## Hf2Se3Te in P3m1, -0.75% uniaxial strain along [1-100]
r2SCAN+D3(BJ) results
remark: without LO-TO splitting
highest Γ-point phonon frequency: 225 1/cm

## CdHg2Zn3Te6 in Pmm2, No. 25
r²SCAN results
remark: without LO-TO splitting
highest Γ-point phonon frequency: 186 1/cm

## Zr3Pd4P4 in I-42m, No. 121
GGA-PBEsol results
remark: without LO-TO splitting
highest Γ-point phonon frequency: 385 1/cm

## CdSnSe2 in P4/mmm, on the lattice of CdPbSe2
GGA-PBEsol results
remark: without LO-TO splitting
highest Γ-point phonon frequency: 111 1/cm